1. Na3O(NO2) (Cmm2): r²SCAN high-frequency dielectric constant ε$_{∞}$ 3.28, frequency of the softest optical mode at the Brillouin-zone center 51 cm^-1, maximum phonon frequency ω$_{max}$ at Γ (with NAC) 1306 cm^-1, mean polar phonon frequency 76 cm^-1
2. monoclinic C$_{2}$CaN$_{2}$S$_{2}$ (P2$_{1}$/c, #14): r²SCAN high-frequency dielectric constant ε$_{∞}$ 3.13, frequency of the softest optical mode at the Brillouin-zone center 38 cm^-1, maximum phonon frequency ω$_{max}$ at Γ (with NAC) 2127 cm^-1
3. LiSnBr3 (R3c): PBEsol high-frequency dielectric constant ε$_{∞}$ 4.96, frequency of the softest optical mode at the Brillouin-zone center 49 cm^-1, maximum phonon frequency ω$_{max}$ at Γ (with NAC) 262 cm^-1, mean polar phonon frequency 71 cm^-1
4. RbNaBr2 (Fd-3m): r²SCAN high-frequency dielectric constant ε$_{∞}$ 2.62
5. Zn2Os(CN)6 (Immm): r²SCAN high-frequency dielectric constant ε$_{∞}$ 2.62
6. triclinic Al$_{3}$O$_{6}$Sc (P1, #1): r²SCAN high-frequency dielectric constant ε$_{∞}$ 2.68, frequency of the softest optical mode at the Brillouin-zone center 143 cm^-1, maximum phonon frequency ω$_{max}$ at Γ (with NAC) 1013 cm^-1
7. Li2W4O13 (C2): r²SCAN high-frequency dielectric constant ε$_{∞}$ 4.37, frequency of the softest optical mode at the Brillouin-zone center 37 cm^-1, maximum phonon frequency ω$_{max}$ at Γ (with NAC) 1053 cm^-1, mean polar phonon frequency 97 cm^-1
8. half-Heusler RuSbV (F$\bar{4}$3m, #216): r²SCAN high-frequency dielectric constant ε$_{∞}$ 26.72, frequency of the softest optical mode at the Brillouin-zone center 195 cm^-1, maximum phonon frequency ω$_{max}$ at Γ (with NAC) 305 cm^-1, mean polar phonon frequency 217 cm^-1
9. hexagonal Li$_{3}$O$_{4}$V (P6$_{3}$mc, #186): r²SCAN high-frequency dielectric constant ε$_{∞}$ 3.02, frequency of the softest optical mode at the Brillouin-zone center 146 cm^-1, maximum phonon frequency ω$_{max}$ at Γ (with NAC) 931 cm^-1
10. trigonal KLi$_{3}$Se$_{2}$ (P$\bar{3}$m1, #164): r²SCAN high-frequency dielectric constant ε$_{∞}$ 4.01
11. BaSiTeO6 (P312): r²SCAN high-frequency dielectric constant ε$_{∞}$ 3.17, frequency of the softest optical mode at the Brillouin-zone center 95 cm^-1, maximum phonon frequency ω$_{max}$ at Γ (with NAC) 816 cm^-1
12. monoclinic F$_{6}$Pb$_{2}$Sn (P2/c, #13): r²SCAN high-frequency dielectric constant ε$_{∞}$ 3.34, frequency of the softest optical mode at the Brillouin-zone center 23 cm^-1, maximum phonon frequency ω$_{max}$ at Γ (with NAC) 441 cm^-1
13. orthorhombic BrGaO (Pmmn, #59): r²SCAN high-frequency dielectric constant ε$_{∞}$ 3.93
14. monoclinic BaCd$_{2}$I$_{6}$ (P2/c, #13): r²SCAN high-frequency dielectric constant ε$_{∞}$ 4.04
15. c-O$_{2}$Zr: r²SCAN high-frequency dielectric constant ε$_{∞}$ 5.32, lowest optical phonon frequency 245 cm^-1, maximum phonon frequency ω$_{max}$ at Γ (with NAC) 666 cm^-1, greatest of the three principal refractive indices 2.31, largest principal Born effective charge of Zr 5.69 e [experimental value: electronic permittivity = 4.8 (cubic)]
16. orthorhombic BiI$_{4}$KO$_{12}$ (Pnc2, #30): r²SCAN high-frequency dielectric constant ε$_{∞}$ 4.42